Calculated properties

silicon, Nb interstitial (Nbᵢ), charge +2, spin 3/2, about Td symmetry, nucleus: Si with 4 Si at 2.35 to 2.36 Å, 5.96 Å from the atom with the most spin, mean of 12 alike / PBEsol on HSE06 geometries (remark: sensitive to the k-mesh) / net spin on the atom (in its Voronoi cell) 0.014 electrons